Computed values

When monoclinic HfO₂ (C2/m) is calculated with r²SCAN, of the electrons alone, at long wavelengths, the refractive index is 2.046 and the optical birefringence is 0.194. In the lab, HfO2 (phase not stated) shows a refractive index of 1.95 (infrared). When a (1 1 0)-oriented monoclinic BiAuTe surface (C2/c) is calculated with r²SCAN+rVV10, the ionization potential (IP) is 4.73 eV. We ran r²SCAN on a (2 0 1̄)-oriented monoclinic Ta₄CN surface (C2/m) and found that its surface energy γ is 2.33 J/m². When cubic Y₄Se₃S (Pm3̄m) is calculated with r²SCAN+rVV10, the cell volume per atom is 23.0 Å³/atom.